According to GGA-PBEsol, the (010) surface of AgCuS [Cmcm] (10.1 Å film) has an E_surf of 0.41 J m⁻².
At the r²SCAN level, a (111) slab of delta-TiH2 (7.7 Å film) (remark: doubtful: it includes the strain energy of another functional's geometry) shows an E_surf of 1.36 J m⁻².